Calculated properties

| crystal | system | method | remark | result |
|---|---|---|---|---|
| (0001)-oriented wurtzite-phase ZnO, surface-hydroxylated to 5.6 bridging OH groups/nm² | C atom (in C6H15InN; bonded to 2 H, N and C) of the adsorbed product of the step O-H* + InMe2(dmp) → O-InMe(dmp)* + CH4 (dmp = 3-dimethylaminopropyl), adsorbed at an areal density of 0.92/nm² | r²SCAN+rVV10 | the slab has an unscreened polarization field; the product may have lower forms | d_min(C–H) 1.10 Å; largest bonded C–H distance 1.11 Å; internuclear distance of the carbon-nitrogen bond 1.46 Å; d_C-C 1.52 Å; vertical distance above the highest heavy atom of the adsorbate-free surface 2.7 Å |
| amorphous Al2O3 with 7.2 OH groups/nm² | C atom (in a molecule with no bond to the surface; bonded to 2 H and 2 C; one of 2 alike) of intact adsorbed (benzene)(1,3-cyclohexadiene)ruthenium, adsorbed at an areal density of 0.90/nm² | r²SCAN+rVV10 | one small patch, and a learned potential made the glass; the surface is metastable, as it has a lower form | d_min(C–H) 1.09 Å; largest bonded C–H distance 1.10 Å; shortest C-C bond distance 1.52 Å; C-C bond length (max) 1.53 Å; vertical distance above the highest heavy atom of the adsorbate-free surface 2.4 Å |